Computed values

At the r²SCAN level, interstitial H (charge +1) in amorphous In-Ga-Zn-O (In:Ga:Zn = 1:2:1) (remark: not checked against measurements; a learned potential made the glass; with the core hole its sign may differ; some sites include a lasting rearrangement of the glass) shows a 1σ of the initial-state O 1s ΔBE across 32 sites (mean over non-OH O within 4 Å of the defect, vs. the same atoms without the defect) of 0.07 eV.